DFT results

Compound	Space group	System	Method	Remark	Result	lab value
BaCaMo4O8	Amm2	+2.4% uniaxial strain along [001]	r2SCAN	-	atomic volume 12.0 Å³/atom	-
Y3As2Se	C2/m	-	r2SCAN	-	atomic volume 24.4 Å³/atom	-
Sr2TiPbO6	Fm-3m, cubic	-	PBEsol	-	atomic volume 13.3 Å³/atom	-
Mg2SiGeP4	I-4, tetragonal	-	r2SCAN	without LO-TO splitting	highest Γ-point phonon frequency 470 1/cm	-
Mo8CuAg	P-1, triclinic	-	EAM (force field)	-	Hill shear modulus 99.37 GPa; polycrystalline Young's modulus (Hill) 254.0 GPa; maximum zone-centre phonon frequency ω_max of the modelled cell 273.1 1/cm; formation energy referenced to the I4/m phases of Mo4Ag and Mo4Cu 8.080 meV per atom; Poisson's ratio from the Hill-averaged bulk and shear moduli 0.278; vL (polycrystal) 5.711 km s⁻¹	-
GeSi5C2	Pmm2	+3.6% uniaxial strain along [100]	GFN1-xTB (tight binding)	-	lowest optical phonon frequency at Γ (imaginary shown as negative) 103.4 1/cm	-
In4PSb3	P3m1, trigonal	-	HSE06	-	lowest optical phonon frequency at Γ (imaginary shown as negative) 30.77 1/cm	-
magnesium zirconium trioxide	R32, rhombohedral	-	WC	-	calculated energy gap 3.47 eV	-
RbZnBiF6	P312, trigonal	-	r2SCAN	-	atomic volume 19.2 Å³/atom	-
LiCuInAlTe4	I-4, tetragonal	under uniaxial strain of +3% in the [110] direction, other dimensions fixed	AM05	-	calculated energy gap 1.07 eV	-
titanium(IV) oxide-II	-	+1.2% axial strain in the [010] direction	PBEsol	-	lowest optical phonon frequency at Γ (imaginary shown as negative) 144.6 1/cm; average high-frequency dielectric constant 7.400; direction-averaged n(0) 2.720	unstrained TiO2 (anatase, I41/amd): refractive index = 2.52 (mean index); unstrained TiO2 (rutile, P42/mnm): electronic permittivity = 7.37 (weighted mean over directions)
MgHgSi2Sb4	I-4, tetragonal	-	TASK	doubtful	electron effective mass 0.14 m_0	-